DFT results

Crystal	Symmetry	Case	Theory	Remark	Result
Te$_{4}$O$_{9}$	R$\bar{3}$	iron on the tellurium site (6-fold site), substituted fraction x = 1/8	LDA+U	doubtful: the moment doesn't fit the electron count, so bands are partly filled on this k-mesh	calculated widest band gap in the vicinity of the Fermi level 0.792 eV; calculated HOMO-LUMO gap 0.000 eV
Ru5Rh	R32	(10-10) surface, 4.0 Å film	HSE06 hybrid DFT	-	calculated energy gap 0.00 eV
TaNb$_{11}$(0 0 1)	Immm	14.8 Å thick layer	vdW-DF2	-	workfunction 4.01 eV
BaMoO$_{3}$	R$\bar{3}$m	neutral missing oxygen atom (site 2 of 2), supercell size: 30 atoms	GGA-PBEsol	-	near-Fermi-level density of states (DOS, window half-width ≈ 0.4 eV) 0.352 states/eV per atom; largest atomic spin magnetic moment 0.000 μ_B
Mo$_{2}$SnS$_{6}$	P3m1	-	r²SCAN+rVV10	-	a-axis length 3.313 Å; cell length c 18.47 Å
InGa$_{3}$Se$_{3}$S	R3m	aluminum on the gallium site (next to 1 Ga and 3 S), substituted fraction x = 1/12	HSE06+D3(BJ)	-	calculated widest band gap in the vicinity of the Fermi level 1.730 eV; calculated HOMO-LUMO gap 1.730 eV
WSTe	R3m	atomically thin sheet, layer count 4	rVV10	doubtful: the gap is so narrow that the bands may be inverted	electron band mass 0.71 m_0
Cs$_{2}$NaVO$_{4}$(0 1 0)	P2$_{1}$/m	6.1 Å thick layer	r2SCAN meta-GGA	-	⟨d$_{NN}$⟩ 2.094 Å; slab thickness between the outermost nuclei 4.648 Å; minimum distance between any two atoms 1.695 Å
Ag$_{12}$GaSn$_{3}$	P4/mmm	neutral silver antisite on the tin site (site 1 of 2), supercell size: 32 atoms	r2SCAN meta-GGA	-	average nearest-neighbor outward relaxation at the defect site -0.032 Å; maximum host-atom displacement 0.055 Å
FrRbK2Br3Cl	Pm	-	MS1	-	volume per atom 41.0 Å³ per atom
MgRh$_{2}$Al(1 1 0)	P4/mmm	4.2 Å thick layer	r²SCAN+SOC	-	near-Fermi-level density of states (DOS, window half-width ≈ 0.2 eV) 0.565 states/eV per atom
Ag$_{6}$ZnGa$_{5}$	C2/m	-	GGA-PBEsol	-	near-Fermi-level density of states (DOS, window half-width ≈ 0.4 eV) 0.321 states/eV per atom
BaAuIn$_{2}$Ge	I4mm	-	GGA-PBEsol	-	volume per atom 25.1 Å³ per atom
TiAu2Zn2	Cmcm	(110) surface, 8.2 Å film	r²SCAN-L	doubtful: it includes the strain energy of another functional's geometry	specific surface energy 1.26 J m-2
BaY4In5	P4/mmm	(110) surface, 8.0 Å film	r2SCAN meta-GGA	-	specific surface energy 0.81 J m-2
Ta2Te3	-	Se substituting for Te (site 1 of 3) in a sheet, 1 in 18	GGA-PBEsol	-	workfunction 4.31 eV